Computed values

## amorphous Ga-Zn oxide (Ga:Zn = 1:1), O atom (bonded to 1 Ga and 2 Zn; 2.97 Å from the defect) at an O vacancy (charge 0; the missing O was bonded to 1 Ga and 3 Zn; nearest metals Zn at 1.6 Å, Zn at 1.6 Å, Zn at 1.9 Å, Ga at 2.2 Å and Ga at 3.2 Å)
HSE06 on r2SCAN geometries results
remark: such values missed their lab check; a learned potential made the glass
quadrupole coupling C_Q of ¹⁷O: 4.53 MHz

## amorphous indium gallium zinc oxide with an atomic ratio of In:Ga:Zn = 1:4:1, O atom (bonded to 1 In and 2 Ga; 3.41 Å from the defect) at an O vacancy (charge +2; the missing O was bonded to 2 In and 1 Ga; nearest metals In at 2.3 Å, Ga at 2.7 Å, In at 2.8 Å, Ga at 3.1 Å and Ga at 3.3 Å)
LAK on r2SCAN geometries results
remark: such values missed their lab check; a learned potential made the glass
quadrupole coupling C_Q of ¹⁷O: 5.31 MHz